{"formula": "BeTe", "sg": "No. 216", "xc": "MS1", "volume [Å³/atom]": 23}
{"formula": "GeIn2O6Zn", "sg": "No. 164", "xc": "HSE06+D3(BJ)", "remark": "doubtful: it includes the strain energy of another functional's geometry", "formation energy [eV/atom]": -1.3}
{"formula": "AuPd2In", "sg": "P4/mmm", "xc": "PBEsol", "formation energy [eV/atom]": -0.5}
{"formula": "As4W3", "sg": "No. 139", "xc": "HISS", "density of states within about 0.2 eV of the Fermi level [states/eV per atom]": 0.495}
{"formula": "O5Sn4", "sg": "No. 87", "xc": "HSE06", "density of states within about 0.2 eV of the Fermi level [states/eV per atom]": 0.278}
{"formula": "GaAl2BSb4", "sg": "R3m", "xc": "PBEsol", "elastic constant C33 [GPa]": 128.0, "elastic constant C44 [GPa]": 29.17, "Poisson's ratio (Hill average)": 0.268, "Vickers hardness (empirical estimate) [GPa]": 4.909, "longitudinal speed of sound in a polycrystal [km/s]": 4.560, "transverse speed of sound in a polycrystal [km/s]": 2.567}
{"formula": "GeS5Sr4", "sg": "No. 79", "xc": "PET-OMat-S (machine-learned potential)", "remark": "without LO-TO splitting", "highest zone-center phonon frequency [cm-1]": 260}
{"formula": "BaO4S", "sg": "No. 141", "xc": "HSEsol", "calculated band gap [eV]": 7.2}
{"formula": "AlCa2N4", "sg": "No. 139", "xc": "HSE06", "remark": "doubtful: it includes the strain energy of another functional's geometry", "formation energy [eV/atom]": 0.3}
{"formula": "CdCu2SSeSnTe2", "sg": "No. 8", "xc": "HSE06", "remark": "doubtful", "calculated band gap [eV]": 0.5}
{"formula": "Au2AgZn", "sg": "P4mm", "xc": "vdW-DF2", "formation energy [eV/atom]": -0.1}
{"formula": "Na2Rb2Se4Ti", "sg": "No. 21", "xc": "PBEsol", "formation energy [eV/atom]": -1.1}